Calculated properties

- SnAu3La3Mg2(010) surface [No. 38], film thickness 6.5 Å: r2SCAN+SOC E_vac − E_F 2.89 eV
- In2Rh(111) surface [No. 225], film thickness 3.6 Å: HISS E_vac − E_F 4.20 eV
- Pt2FeV(001) surface [No. 59], film thickness 9.4 Å: GGA-PBEsol (remark: doubtful) E_vac − E_F 5.20 eV
- Zn2YBaGe2(11-20) surface [No. 164], film thickness 6.4 Å: r²SCAN E_vac − E_F 3.64 eV